[PBEsol] orthorhombic intermetallic RuIr2 [Cmcm, #63]: electron-phonon resistivity at 300 K = 9.7 μΩ·cm
[PBEsol] Ca2CdSO6 [R-3]: polycrystalline transverse sound velocity = 2.845 km/s, ΘD (elastic) = 428.7 K
[PBEsol] V2WO8 [Cm]: wavenumber of the lowest-lying optical phonon at the Brillouin zone centre (negative if imaginary) = 31.88 cm⁻¹, direction-averaged optical dielectric constant = 6.116, long-wavelength index of refraction (isotropic average) = 2.473
[HSE06] rhombohedral Ca2Zn3S5 (calcium zinc sulfide) [R3m, #160]: calculated minimum direct band gap = 3.110 eV
[PBEsol] orthorhombic As2Ca3PRbZn [Pmm2, #25] (remark: doubtful: the gap is so narrow that the bands may be inverted): mh* (harmonic average over directions) = 0.564 mₑ
[vdW-DF] tetragonal intermetallic TiPtRhZn [I-4m2, #119]: formation energy per atom = -0.85 eV atom⁻¹
[PBEsol] trigonal CsLiHgF6 (cesium lithium mercury fluoride) [P3m1, #156]: calculated energy band gap = 0.00 eV
[r²SCAN] CaZn2SiAs [I4mm]: formation energy per atom = -0.39 eV atom⁻¹
[vdW-DF3-opt2] half-Heusler NiSbZn: average volume per atom = 17.1 Å³/atom
[PET-OMAD-S (machine-learned potential)] trigonal HgMgSe2 (mercury magnesium selenide) [P3m1, #156] (remark: without LO-TO splitting): ω_max(Γ) = 283 cm⁻¹
[PBEsol+DMFT] L12 CrPt3, -1.5% biaxial strain in the (001) plane: calculated energy band gap = 0.00 eV
[PET-OMat-S (machine-learned potential)] cubic intermetallic Hf3Sn [Pm-3n, #223]: formation energy per atom = -0.21 eV atom⁻¹
[HSE06] rhombohedral intermetallic Mo3Co3Al2 [R32, #155], at 4 GPa: calculated energy band gap = 0.00 eV
[PET-OMAD-S (machine-learned potential)] In4AlP5 [I-4m2]: elastic stiffness c44 = 43.57 GPa, Poisson's ratio from the Hill-averaged bulk and shear moduli = 0.295, Vickers hardness (empirical model) = 4.907 GPa, longitudinal sound speed in the polycrystalline material = 5.052 km/s, polycrystalline transverse sound velocity = 2.724 km/s, ΘD (elastic) = 312.5 K
[r2SCANh] GdAlO3 [R-3c]: maximum site-projected spin moment = 6.783 μ_B [experiment: GdAlO3 (Pnma): ordered moment 6.1 μB (for Gd, below 0.83 of the Néel temperature, neutron diffraction)]
[PBEsol] orthorhombic Sc2HfN (scandium hafnium nitride) [Immm, #71], +2.4% biaxial strain in the (001) plane: average volume per atom = 18.1 Å³/atom